When NaGaBr3 [P21/m] is calculated with HSE06, the calculated Eg is 4.2 eV.
We ran r2SCAN on Li4PbPtO6 [C2] and found that its r2SCAN Eg w/o SOC is 2.04 eV.